Computed values

Compound	Space group	System	Theory	Remark	Result
4H-SiC	P63mc	Cr on Si's site, 4H polytype, charge +1, spin 1/2, on the hexagonal site of Si, about C1 symmetry, nucleus: Si with 4 C at 1.87 to 1.91 Å, 3.1 Å from the atom with the most spin, the higher in isotropic coupling's size of 2 such	r2SCAN on HSE06 geometries	-	net spin within the atom's Voronoi cell 0.009 electrons
alpha-quartz silica	-	complex formed by F substituting for O and Ge substituting for Si, charge 0, spin 1/2, about C1 symmetry, nucleus: Si with 4 O at 1.60 to 1.61 Å, 3.17 Å from the atom with the most spin	r2SCAN on HSE06 geometries	-	net spin within the atom's Voronoi cell 0.005 electrons
monoclinic hafnium oxide	P2_1/c, No. 14	complex formed by the O vacancy and H in an interstitial position, charge -2, spin 1/2, on the O site with 4 Hf at a mean 2.20 Å, about C1 symmetry, nucleus: Hf with 1 H at 1.96 Å and 6 O at 2.10 to 2.31 Å, 3.22 Å from the atom with the most spin	PBEsol on HSE06 geometries	-	net spin within the atom's Voronoi cell 0.143 electrons
silicon-I	-	Ge in an interstitial position, charge +1, spin 1/2, about C3v symmetry, nucleus: Ge with 7 Si at 2.46 to 2.71 Å, part of the defect and with the most spin	DD-PBE0 on HSE06 geometries	this charge is never the stable one; probably depends on the cell's size	net spin within the atom's Voronoi cell 0.152 electrons
beta-Si3N4	P63/m	interstitial O next to interstitial O, charge -1, spin 1/2, about C1 symmetry, nucleus: Si with 4 N at 1.72 to 1.74 Å, 2.61 Å from the atom with the most spin	DFT-HSE06	-	net spin within the atom's Voronoi cell 0.022 electrons; s-projected spin magnetization within the atom's PAW sphere 0.006 electrons; PAW-sphere p spin population of the atom 0.012 electrons; d-projected spin magnetization within the atom's PAW sphere 0.004 electrons